Simulation summary

hexagonal NbMoN2 (P6_3/mmc); r2SCAN; net magnetic moment μ: 0.00 μB/atom
orthorhombic ThFeH3 (Cmcm); PBEsol; net magnetic moment μ: 0.00 μB/atom
triclinic Ba5SrO2(CO4)2 (P1); r2SCAN; net magnetic moment μ: 0.00 μB/atom
orthorhombic LiNi2FeO4 (Pmm2); r²SCAN+U; net magnetic moment μ: 0.00 μB/atom